Co₂FeGa₂Ir₂Mn [P4̄m2] by BEEF-vdW → ΔE_f -0.29 eV/atom
F₆LiRb₂Sb [Fm3̄m] by PET-MAD-S 1.6+D3(BJ) (machine-learned potential) → ΔE_f -2.88 eV/atom
Bi₂O₇Pb₂ [Fd3̄m] by r2SCAN → ΔE_f -1.15 eV/atom
Y2WMoSi2C [Cm] by LDA (remark: doubtful: it includes the strain energy of another functional's geometry) → ΔE_f -0.62 eV/atom